Calculated properties

MoTaZn2O6 [P21/m] was studied in HSE06, where its calculated lowest direct bandgap equals 2.56 eV.
Sn7Ti3O20 [Cmmm] was studied in HSE06, where its calculated lowest direct bandgap equals 3.70 eV, its calculated E_g^SOC equals 3.71 eV and its calculated smallest same-k valence-to-conduction gap with SOC equals 3.71 eV.
BaMg5As4 [P-3m1] was studied in r2SCAN, where its calculated lowest direct bandgap equals 1.63 eV.
CuRbCs2F6 [Fm-3m] was studied in HSE06, where its calculated lowest direct bandgap equals 4.33 eV.
Within HSE06, ZrNd3Na3Se8 [R-3m] (remark: 4f levels left out) is found to have a calculated lowest direct bandgap of 2.12 eV.
Within HSE06, Na5OsO6 [C2/m] is found to have a calculated lowest direct bandgap of 1.49 eV.
CuSc2B4O10 [P21/c] was studied in HSE06, where its calculated lowest direct bandgap equals 4.18 eV.
Within r2SCAN+U, RbCeZn2Br8 [R-3] is found to have a calculated lowest direct bandgap of 2.13 eV.
Within r2SCAN, BaWN3 [P1] is found to have a calculated lowest direct bandgap of 1.85 eV and a calculated E_g^SOC of 1.59 eV.
NpNa2RbI6 [R3] was studied in HSE06, where its calculated lowest direct bandgap equals 3.62 eV.
GaNaSiO4 [P63] was studied in HSE06, where its calculated lowest direct bandgap equals 5.87 eV and its calculated E_g^SOC equals 5.87 eV.
CaB2O(OH)6·2H2O [P-1] was studied in HSE06, where its calculated lowest direct bandgap equals 7.33 eV and its calculated E_g^SOC equals 7.27 eV.
C21H36O8 [P1] was studied in HSE06, where its calculated lowest direct bandgap equals 6.36 eV and its calculated E_g^SOC equals 6.36 eV.
AlNaRb2P2 [Ibam] was studied in HSE06, where its calculated lowest direct bandgap equals 2.59 eV and its calculated E_g^SOC equals 2.31 eV.
C8H7N3O3S [P-1] was studied in HSE06, where its calculated lowest direct bandgap equals 4.12 eV and its calculated E_g^SOC equals 4.07 eV.
TlSb(AsO4)2 [P-3] was studied in HSE06, where its calculated lowest direct bandgap equals 4.55 eV, its calculated E_g^SOC equals 3.55 eV and its calculated smallest same-k valence-to-conduction gap with SOC equals 4.54 eV.